Computed values

| Formula | Space group | Case | Theory | Result |
|---|---|---|---|---|
| NiPtInSb | P3m1 | - | r²SCAN | magnetization M 0.00 μB per atom |
| ThBeC | P63/mmc | - | r²SCAN | r2SCAN electron-phonon resistivity at room temperature in the lowest-resistivity direction 12.47 uOhm cm; resistivity anisotropy ρ_max/ρ_min (r2SCAN) 1.87; phonon-limited resistivity at 77 K from the Ziman formula (r2SCAN) 1.82 uOhm cm; r2SCAN relative temperature coefficient of the electron-phonon resistivity, d(ln ρ)/dT, at room temperature 0.42 % per K; τ_Drude(300 K) 28.0 fs; r2SCAN plasma frequency 3.44 eV |
| cubic perovskite CsCaF3 | Pm-3m | gap: G0W0, wavelength: 157, thickness: 500 | r2SCAN with independent particles and G0W0's gap, at long wavelengths | static refractive index in the independent-particle approximation 1.46; long-wavelength birefringence in the independent-particle approximation 0.000 |
| ScTaS4 | P2/m | - | r²SCAN | magnetization M 0.00 μB per atom |